With DFT (PBEsol), we obtain for Pd4Ni [C2/m] an atomic volume of 13.9 Å³ per atom. With DFT-LDA, we obtain for BeS (beryllium sulfide) [P4/nmm, no. 129] an atomic volume of 15.0 Å³ per atom. With vdW-DF-cx, we obtain for NiPtSe4 [P2/m, no. 10] an atomic volume of 18.8 Å³ per atom. Calculations on Cu6IrTi [P4/mmm, no. 123] with PET-MAD-S 1.6 (machine-learned potential) yield an atomic volume of 12.5 Å³ per atom.